Computed values

monoclinic hafnium dioxide, C–Lu complex (C_{O}–Lu_{Hf}) | HSE | binding energy of the complex (energy cost of separating the pair) for Fermi energy at mid-gap 1.07 eV | binding energy of the complex (energy cost of separating the pair) for Fermi energy at the conduction band edge -0.88 eV | binding energy of the complex (energy cost of separating the pair) for neutral defects 3.13 eV